Q: What does DFT-r2SCAN give for ScGa2 (space group Imma)?
A: The density is 5.77 g/cm³, the energy above competing phases is -18 meV/atom, the cohesive energy is 3.86 eV/atom and the states at Fermi level is 0.51 per eV per atom.

Q: What does DFT-r2SCAN give for In3SnO6 (space group Ibca)?
A: The density is 6.93 g/cm³, the energy above competing phases is 87 meV/atom, the cohesive energy is 4.47 eV/atom and the states at Fermi level is 0.09 per eV per atom.